DFT results

Within DFT-PBEsol, ordered Mg₀.₄Zn₀.₆O in R3m, #160 (under biaxial strain of +0.8% in the (0001) plane) is found to have a lattice constant a of 3.252 angstrom, a lattice parameter c of 39.13 angstrom, a mass density of 4.513 g cm⁻³, an average nearest-neighbor distance ⟨d_NN⟩ of 1.976 angstrom, a minimum first-shell distance around O of 1.972 angstrom and a first-shell O bond distance (max.) of 1.986 angstrom.
TaMoS3Se in P3m1 (+0.5% biaxial strain in the (0001) plane) was studied in r2SCAN+D3(BJ), where its lattice constant a equals 3.298 angstrom, its lattice parameter c equals 12.39 angstrom, its mass density equals 6.433 g cm⁻³, its average nearest-neighbor distance ⟨d_NN⟩ equals 2.459 angstrom, its minimum first-shell distance around S equals 2.420 angstrom and its first-shell S bond distance (max.) equals 2.462 angstrom.
Within DFT-PBE, Ti₂ZrHfO₈ in C222, #21 (under biaxial strain of +3% in the (001) plane) is found to have a lattice constant a of 5.703 angstrom, a lattice constant b of 10.51 angstrom, a lattice parameter c of 5.344 angstrom, a mass density of 5.116 g cm⁻³, an average nearest-neighbor distance ⟨d_NN⟩ of 2.014 angstrom and a minimum first-shell distance around Ti of 2.000 angstrom.
Within DFT-PBE, NbSc₂CaO₆ in R32, #155 is found to have a lattice constant a of 5.647 angstrom, a lattice parameter c of 13.82 angstrom, a mass density of 4.161 g cm⁻³, an average nearest-neighbor distance ⟨d_NN⟩ of 2.000 angstrom, a minimum first-shell distance around O of 1.927 angstrom and a first-shell O bond distance (max.) of 2.223 angstrom.